First-principles data

## Y2Ti2Co15 [#166]
DFT (r2SCAN) results
local magnetic moment on Y: -0.24 μB
local magnetic moment on Ti: -0.75 μB

## Li2Tl(CO3)(PO4) [P21/m]
DFT (r2SCAN) results
mean atoms-in-molecules (AIM) basin volume for Li: 3.6 Å³
mean atoms-in-molecules (AIM) basin volume for Tl: 15.8 Å³
mean atoms-in-molecules (AIM) basin volume for C: 3.5 Å³
mean atoms-in-molecules (AIM) basin volume for P: 2.8 Å³
mean atoms-in-molecules (AIM) basin volume for O: 16.5 Å³

## SrAgP2O7 [#14]
r2SCAN shifted to the HSE06 gap results
static index of refraction (electronic only): 1.81
electronic part of the relative permittivity (εel): 3.27
refractive index n (λ = 589 nm): 1.94
zero-frequency electronic birefringence Δn(0): 0.181
Δn at 589 nm: 0.311
direct absorption edge (α = 1 μm⁻¹): 2.40 eV

## ScCoAl4 [Pmma]
DFT (r2SCAN) results
heat of formation: -0.5 eV per atom

## CaMg6Ni6 [#71]
DFT (r2SCAN) results
Ni 3d electron count per atom (filled states): 9.1
normalized first moment of the occupied Ni 3d projected density of states about EF: -1.52 eV

## Hg2BrF3 [#12]
r2SCAN+rVV10 results
distance between the nearest mercury and fluorine atoms: 2.14 Å
distance between the nearest mercury and bromine atoms: 2.50 Å

## AgPd2S3 [#164]
DFT (r2SCAN) results
Ag-site Vzz: -2.39 ×10²¹ V/m²
EFG asymmetry (Ag): 0.00
S-site Vzz: 4.85 ×10²¹ V/m²
EFG asymmetry (S): 0.99
magnitude of CQ(S): 8.14 MHz
highest S NQR frequency: 4.69 MHz

## BaLa2MnN4 [Cmcm]
DFT (r2SCAN) results
C44: 36.6 GPa
C55: 55.6 GPa
C66: 31.4 GPa

## TlBa2MnCl8 [#2]
r2SCAN+U+rVV10 results
fully spin-polarised energy range at the top of the valence band: 0.02 eV
absolute difference between majority- and minority-spin CBM energies: 2.37 eV

## C9H6N3O7Tb [#2]
r2SCAN+rVV10 results
C45: 1.6 GPa
C46: 4.1 GPa
C56: 0.4 GPa

## Ba2Ag3InSn4 [#115]
DFT (r2SCAN) results
bare Drude plasma energy: 4.16 eV
minimum unscreened ħω_p over polarizations: 2.45 eV
lowest bulk plasmon energy: 11.03 eV
absorptance averaged over the solar spectrum in the opaque limit: 44 %
visible transmittance T_vis at a film thickness of 10 nm: 26 %
spectral extent of optical hyperbolicity: 0.00 eV

## BaTi8S16 [#164]
r2SCAN+rVV10 results
colour parameter L*: 67
redness (a*): -6
CIELAB b*: 18
CIELAB chroma: 19

## NiPt3Cu2 [#123]
DFT (r2SCAN) results
mean atoms-in-molecules (AIM) basin volume for Ni: 9.7 Å³
mean atoms-in-molecules (AIM) basin volume for Pt: 16.8 Å³
mean atoms-in-molecules (AIM) basin volume for Cu: 10.2 Å³

## Sc2In2S [#166]
DFT (r2SCAN) results
reflectivity (450 nm): 44 %
reflectivity (550 nm): 54 %
reflectivity (633 nm): 58 %
reflectivity (650 nm): 59 %

## La2H2ICl3 [P3m1]
r2SCAN+rVV10 shifted to the HSE06 gap results
ordinary index no at 589 nm (E ⊥ c): 2.11
c-axis refractive index at 589 nm: 2.00

## Zr6FeGa2 [#189]
DFT (r2SCAN) results
Zr 4d electron count per atom (filled states): 3.1
normalized first moment of the occupied Zr 4d projected density of states about EF: -1.49 eV
Fe 3d electron count per atom (filled states): 6.9
normalized first moment of the occupied Fe 3d projected density of states about EF: -2.01 eV
Ga 4s electron count per atom (filled states): 1.2
normalized first moment of the occupied Ga 4s projected density of states about EF: -6.35 eV